First-principles data

Within PBEsol ΔSCF on r2SCAN+rVV10 geometries, a surface Ta atom (bonded to 5 N, and to O of the adsorbate; 0.5 Å below the adsorbate-free surface's top heavy atom; one of 2 alike) beside the adsorbed product of the step MoO2Cl2 → MoO2Cl* + Cl* on bare cubic TaN(100), distorted (coverage 0.65 per nm²) (remark: its lab check passed, but had no case like this; the thin slab distorts; the surface is metastable, as it has a lower form; the program warned about the relaxation's electronic state; the slab is probably too thin, so it may be 0.4 eV off; the product may have lower forms) is found to have a tantalum 4f7/2 core-electron binding energy shift (ΔCEBE) from the same level in the substrate of 0.17 eV.